Computed values

When the gas-phase dissociative ionization e⁻ + Co(MeCp)H → CoH + MeCp⁺ + 2 e⁻ is calculated with ωB97M-V//ωB97X-D3(BJ) (remark: not checked against measurements; a ground state's spin is unsure), the 0 K thermochemical limit for the reaction is 11.11 eV.